Computed values

Al₃Pt₂ (P3̄m1), neutral point defect Vac_Pt, Al-rich limit, 45-atom supercell / vdW-DF-cx (remark: doubtful: it includes the strain energy of another functional's geometry) / defect formation enthalpy ΔHf 0.6 eV
AlGa₂PAs₂ (I4̄m2), neutral point defect P_Ga, pure-element reservoirs, 30-atom supercell / GGA-PBEsol / defect formation enthalpy ΔHf 2.4 eV
Ta6CN2 (P312), neutral N vacancy (site 1 of 2), 27-atom cell, from the pure elements / GGA-PBEsol / defect formation enthalpy ΔHf 4.1 eV
Zn₅Pd₅YLa (P3m1), neutral point defect Vac_Pd (next to 6 Pd and 2 Zn), pure-element reservoirs, 36-atom supercell / GGA-PBE (remark: doubtful: it includes the strain energy of another functional's geometry) / defect formation enthalpy ΔHf 1.2 eV
Al₄ZnCdO₈ (Cm), neutral point defect Vac_Al (site 2 of 4), pure-element reservoirs, 28-atom supercell / LDA (remark: doubtful: it includes the strain energy of another functional's geometry) / defect formation enthalpy ΔHf 11.4 eV
InGa3Al2N6 (P3m1), neutral Li interstitial, 36-atom cell, from the pure elements / GGA-PBEsol / defect formation enthalpy ΔHf 1.5 eV
In3Al2P2As3 (Cm), neutral Al vacancy (site 2 of 2), 30-atom cell, from the pure elements / LDA (remark: doubtful: it includes the strain energy of another functional's geometry) / defect formation enthalpy ΔHf 4.4 eV
GaLiNa₂As₂ (Cmce), neutral point defect Li_Na (site 2 of 2), pure-element reservoirs, 24-atom supercell / GGA-PBE / defect formation enthalpy ΔHf 0.1 eV